Formula & Space group & System & Functional & Result \\
\hline
ordered Mg$_{0.25}$Zn$_{0.75}$S & No. 156 & biaxial ε$_∥$ = +2%, (0001) plane & PBEsol & lowest zone-centre optic mode frequency (negative when imaginary) 51.72 cm^-1 \\
tetragonal InTe & - & - & vdW-DF-C09 & lowest zone-centre optic mode frequency (negative when imaginary) 12.44 cm^-1 \\
PtSSe & - & sheet, -0.8% biaxial strain in its plane & GFN1-xTB (tight binding) & lowest zone-centre optic mode frequency (negative when imaginary) 173.8 cm^-1 \\
chalcopyrite MgSiN$_2$ & No. 122 & +3% uniaxial strain parallel to [110] & PET-OMAD-S+D3(BJ) (machine-learned potential) & lowest zone-centre optic mode frequency (negative when imaginary) 269.6 cm^-1 \\
ordered CuIn$_{0.5}$Ga$_{0.5}$O$_2$ & No. 187 & +1.5% uniaxial strain parallel to [0001] & SevenNet-l3i5+D3(BJ) (machine-learned potential) & lowest zone-centre optic mode frequency (negative when imaginary) 29.93 cm^-1 \\
Ni3Pd & Fm-3m & at 8 GPa & PBE & lowest zone-centre optic mode frequency (negative when imaginary) 183.6 cm^-1 \\
HfTiN2 & Pmmn & -2% biaxial strain in the (001) plane & PET-MAD-S 1.6 (machine-learned potential) & lowest zone-centre optic mode frequency (negative when imaginary) 113.5 cm^-1 \\
YAlO$_3$ & No. 140 & - & PBE & lowest zone-centre optic mode frequency (negative when imaginary) -175.2 cm^-1 \\
YCl3 & - & sheet, +1.5% biaxial strain in its plane & PET-OMAD-S (machine-learned potential) & lowest zone-centre optic mode frequency (negative when imaginary) 46.67 cm^-1 \\
InScO$_3$ & No. 194 & constrained to the InGaO$_3$ lattice & PBEsol & lowest zone-centre optic mode frequency (negative when imaginary) 68.07 cm^-1 \\
PbSnO$_3$ & No. 99 & - & PBEsol & lowest zone-centre optic mode frequency (negative when imaginary) -63.25 cm^-1; average electronic part of the relative permittivity 5.922; long-wavelength refractive index n$_∞$ averaged over polarisation directions 2.433; linear birefringence (e-ray index minus o-ray index) -0.085 \\
BiSbTe$_3$ & No. 160 & - & MACE-MPA-0+D3(BJ) (machine-learned potential) & lowest zone-centre optic mode frequency (negative when imaginary) 48.56 cm^-1 \\
ordered InP$_{0.5}$As$_{0.5}$ & No. 115 & applied [001]–[100] shear of +6.75% & PBEsol & lowest zone-centre optic mode frequency (negative when imaginary) 55.07 cm^-1 \\
Al$_5$N$_2$P$_3$ & No. 44 & - & MACE-MPA-0 (machine-learned potential) & lowest zone-centre optic mode frequency (negative when imaginary) 113.5 cm^-1 \\
ordered CaZr$_{0.5}$Hf$_{0.5}$O$_3$ & No. 123 & - & MACE-MPA-0 (machine-learned potential) & lowest zone-centre optic mode frequency (negative when imaginary) -158.6 cm^-1 \\
MgZr$_2$As$_3$Cl & No. 123 & - & AM05 & lowest zone-centre optic mode frequency (negative when imaginary) 44.37 cm^-1 \\